First-principles data

With PBEsol+DMFT, we obtain for ScMn2Al4 (I4/mmm) a theoretical bandgap energy of 0.0 eV. Calculations on CrRh4 (I4/m) (-1% biaxial strain in the (001) plane) with MS-B86bl yield a magnetic moment per atom of 0.4 Bohr magnetons per atom. Calculations on Mg2Zn3Se3Te2 (R3m) (at 1 GPa) with r2SCAN meta-GGA yield a hole effective mass (harmonic mean over directions) of 0.389 m0. Calculations on C22H14N2 (P2_1/c) (at p = 4 GPa) with HSE06+D3 yield a d_max from C to its first coordination shell of 1.439 Å and a ΔV/V0 of -15.08 %.